Calculations on bond scission in (CH3)2NNH2* to give N(CH3)2* and NH2* on Mo(110) with a pre-existing CH2CHCH2 adlayer of density 2.7 nm⁻² (slab area 1.12 × 10⁻¹⁴ cm² per cell) with r2SCAN+rVV10//rev-vdW-DF2 (remark: the same calculation in rev-vdW-DF2 missed its lab check on clean surfaces' barriers; the layer rearranges into a higher form than its reference, and a lower one may exist) yield a forward activation barrier from the adsorbed reactant of 0.47 eV and a coverage-induced shift of the transition-state energy from its clean-surface value, both relative to the gas phase of 0.88 eV.